First-principles data

We ran r2SCAN+rVV10 on a free-standing (100) film of 6 cation layers cut from β (C2/m) Ga2O3 (indexed on a 12.2 × 3.0 × 5.8 Å cell, 2×1 cell, bare, doped with 1 Sn for Ga and 1 N for O per 35 Å² cell, dopants in the outermost cation layer) (remark: not checked against measurements) and found that its shortest d(Sn–N) is 2.01 Å and its mean per-bond change in bond vector at large distances from the dopants is 0.00 Å.